First-principles data

LDA run on perovskite BaZrO3 supercell of 8 formula units with 1 Ba vacancy and 1 O vacancy, lowest-energy arrangement found, fully relaxed cell, space group Amm2, pseudocubic a ≤ b ≤ c (remark: the same calculation in r2SCAN+rVV10 missed its lab check) finished: soft-mode frequency (E ∥ a) = 203 cm-1, polar soft-mode frequency ωSM along b = 203 cm-1, soft-mode frequency (E ∥ c) = 93 cm-1, fraction of the a-axis ionic permittivity due to the soft mode = 0.12, soft-mode fraction of the ionic dielectric constant along b = 0.12, relative contribution of the soft mode to the lattice dielectric constant along c = 0.24
LDA run on rock-salt MgO with 2 Be for Mg in 16 formula units, one quasi-random cell, (111) film at +1% biaxial strain, space group P1, pseudocubic axes a ≤ b ≤ c (remark: the same calculation in r2SCAN+rVV10 missed its lab check; r2SCAN+rVV10 missed a lab check of how strain shifts anatase's soft mode) finished: soft-mode frequency (E ∥ a) = 446 cm-1, fraction of the a-axis ionic permittivity due to the soft mode = 0.12, soft-mode fraction of the ionic dielectric constant along b = 0.18
LDA run on RP Ba4Zr3O10, (001) film, biaxial ε = 0%, Cmce structure, a and b (a ≤ b) along the ideal RP cell (remark: the same calculation in r2SCAN+rVV10 missed its lab check; its symmetry isn't settled; r2SCAN+rVV10 missed a lab check of how strain shifts anatase's soft mode) finished: soft-mode frequency (E ∥ a) = 99 cm-1, polar soft-mode frequency ωSM along b = 99 cm-1, soft-mode frequency (E ∥ c) = 133 cm-1, fraction of the a-axis ionic permittivity due to the soft mode = 0.39, soft-mode fraction of the ionic dielectric constant along b = 0.39, relative contribution of the soft mode to the lattice dielectric constant along c = 0.45
r2SCAN+rVV10 run on RP Sr3Zr2O7, (001) film at 0% biaxial strain, space group Cmc2₁, the ideal Ruddlesden-Popper cell's axes a ≤ b (remark: this method missed its lab check; r2SCAN+rVV10 missed a lab check of how strain shifts anatase's soft mode) finished: soft-mode frequency (E ∥ a) = 95 cm-1, polar soft-mode frequency ωSM along b = 95 cm-1, fraction of the a-axis ionic permittivity due to the soft mode = 0.12, soft-mode fraction of the ionic dielectric constant along b = 0.12
PBEsol run on SrHfO3 perovskite (2 Gd_Sr + 1 Sr vacancy per 8 f.u.), lowest-energy configuration found, zero stress, space group Pm, pseudocubic axes with a ≤ b ≤ c (remark: the same calculation in r2SCAN+rVV10 missed its lab check) finished: soft-mode frequency (E ∥ a) = 83 cm-1, polar soft-mode frequency ωSM along b = 128 cm-1, soft-mode frequency (E ∥ c) = 259 cm-1, fraction of the a-axis ionic permittivity due to the soft mode = 0.20, soft-mode fraction of the ionic dielectric constant along b = 0.12, relative contribution of the soft mode to the lattice dielectric constant along c = 0.23
LDA run on perovskite (SrTiO3)_8 containing 2 Sr-site Nd and 2 Ti-site Al, one quasi-random cell, stress-free, space group Amm2, pseudocubic axes a ≤ b ≤ c (remark: the same calculation in r2SCAN+rVV10 missed its lab check; functionals disagree on whether it's polar; the cell is polar, so this may be a frozen ferroelectric's response; omits the quantum motion that keeps real SrTiO3 non-polar) finished: soft-mode frequency (E ∥ a) = 62 cm-1, polar soft-mode frequency ωSM along b = 58 cm-1, soft-mode frequency (E ∥ c) = 58 cm-1, fraction of the a-axis ionic permittivity due to the soft mode = 0.85, soft-mode fraction of the ionic dielectric constant along b = 0.14, relative contribution of the soft mode to the lattice dielectric constant along c = 0.14
LDA run on BaTiO3 perovskite, 1 Ba replaced by K and 1 Ti replaced by Nb, 8 formula units, unstressed Cm phase, single quasi-random configuration, pseudocubic frame with a ≤ b ≤ c (remark: the same calculation in r2SCAN+rVV10 missed its lab check; the cell is polar, so this may be a frozen ferroelectric's response) finished: soft-mode frequency (E ∥ a) = 153 cm-1, polar soft-mode frequency ωSM along b = 162 cm-1, soft-mode frequency (E ∥ c) = 162 cm-1, fraction of the a-axis ionic permittivity due to the soft mode = 0.22, soft-mode fraction of the ionic dielectric constant along b = 0.16, relative contribution of the soft mode to the lattice dielectric constant along c = 0.16
PBEsol run on rutile TiO2 supercell (12 formula units) with 2 Mg and 4 Sb substituting for Ti atoms, lowest arrangement found, stress-free, space group Pmmn, the ideal rutile cell's axes a ≤ b (remark: the same calculation in r2SCAN+rVV10 missed its lab check; undoped rutile TiO2 comes out much too soft) finished: soft-mode frequency (E ∥ a) = 49 cm-1, polar soft-mode frequency ωSM along b = 49 cm-1, soft-mode frequency (E ∥ c) = 166 cm-1, fraction of the a-axis ionic permittivity due to the soft mode = 0.32, soft-mode fraction of the ionic dielectric constant along b = 0.32, relative contribution of the soft mode to the lattice dielectric constant along c = 0.16